Calculated properties

clean Mo(110) compared with amorphous SiO2 with an OH density of 4.1 nm⁻², initial uptake of trimethylindium after the inhibitor aniline (100 Pa; a full layer wherever it stays), under 10 Pa of precursor by transition-state theory on rev-vdW-DF2//r²SCAN+rVV10 (no better than guessing on published processes) (remark: this method missed its lab check on sticking probabilities; first steps on ideal surfaces, not a film's selectivity; one patch of a glass that a learned potential made; the slab has a lower form; this approach missed its lab check on selectivity) -> log10 of the ratio of the uptake rate on Mo(110) to that on SiO2 at 150 °C -14.5, log10 of the ratio of the uptake rate on Mo(110) to that on SiO2 at 250 °C -12.3, log10 of the ratio of the uptake rate on Mo(110) to that on SiO2 at 350 °C -10.5